Compound; Case; Theory; Result
monoclinic HfO₂ (P21/c); stress-free; r²SCAN+rVV10; "effective coordination number of Hf 6.7; mean bond length of Hf 2.126 Å; effective coordination number of O 3.5; mean bond length of O 2.127 Å"
monoclinic Hf₀.₅Zr₀.₅O₂ (P21/c); clamped to the polar phase's (011) plane at -1% biaxial strain, in its own lowest orientation, one quasi-random Hf16Zr16O64 cell; r²SCAN+rVV10; "effective coordination number of Hf 6.4; mean bond length of Hf 2.132 Å; effective coordination number of Zr 6.4; mean bond length of Zr 2.145 Å; effective coordination number of O 3.3; mean bond length of O 2.141 Å"
monoclinic (P21/c) HfO2 with uncompensated vacancies on 3.12% of the O sites; clamped to the polar phase's (001) plane at 0% biaxial strain, in its own lowest orientation, Hf32O62 cell; r²SCAN+rVV10; "effective coordination number of Hf 6.5; mean bond length of Hf 2.124 Å; effective coordination number of O 3.4; mean bond length of O 2.124 Å"